DFT results

| Compound | Functional | Remark | Calculated Tauc gap [eV] | Index of refraction at 633 nm |
|---|---|---|---|---|
| melt-quenched amorphous Ta0.55Hf0.27Nb0.1Mg0.08O2.245 | r2SCAN with HSE06's shift | a learned potential made the glass | 4.62 | 2.090 |